According to r2SCAN+rVV10, the band of the symmetric Ge-H stretch of GeH3 bonded to Ge (2 modes per cell) at the reacting site after the step Ge2H6(g) → GeH3* + GeH3* (at neighbouring atoms of two dimers in one row (bare Ge and bare Ge)) on Si (001) (2×1 phase, H-capped elsewhere) (2.4 nm² cell) (remark: the product may have lower forms) has a mean harmonic wavenumber weighted by IR intensity of 2120 cm-1, a ν_anh (Morse estimate) of 2041 cm-1 and a harmonic frequency ω of the deuterated analog (D for H) of 1502 cm-1.

According to r2SCAN+rVV10, the band of the antisymmetric Ru-C stretch of CH bonded to two C and Ru (one mode per cell) at the reacting site after the step O-H* + RuCp2 → O-Ru(C5H5)* + CpH on alpha-cristobalite SiO₂ (101) surface carrying 4.9 × 10¹⁴ single silanols/cm² (1.6 nm² cell) (remark: such values missed their lab check in r2SCAN+rVV10; the product may have lower forms) has a harmonic frequency of 477 cm-1 and a harmonic frequency ω of the deuterated analog (D for H) of 450 cm-1.